At the DFT (PBE) level, LaScAl2O6 in Fm-3m (remark: doubtful: it includes the strain energy of another functional's geometry) shows an E_form of -3.01 eV per atom.
At the DFT (PBEsol) level, gray antimony (Sb) (-1.2% biaxial strain in the (0001) plane) (remark: doubtful: the k-mesh, or the interpolation on it, may be too coarse) shows a density of states within about 0.2 eV of the Fermi energy of 0.122 states/eV per atom.